DFT results

An O atom (bonded to 1 In and 2 Ga; 3.85 Å from the defect) at an O vacancy (charge 0; the missing O was bonded to 1 In, 1 Ga and 2 Zn; nearest metals In at 1.7 Å, Ga at 1.7 Å, Zn at 2.4 Å, Zn at 2.8 Å and In at 3.6 Å) in am-InGaZnO4 was studied in LAK on r2SCAN geometries (remark: such values missed their lab check; a learned potential made the glass), where its electric quadrupole coupling constant C_Q of the O-17 nucleus equals 4.56 MHz.